Computed values

With rVV10, we obtain for HfCoNiSi2 (I-4m2) a net magnetization of 0.16 μB/atom.
Calculations on LaPdMnGe2 (I-4m2) with PBEsol+SOC yield a net magnetization of 0.73 μB/atom.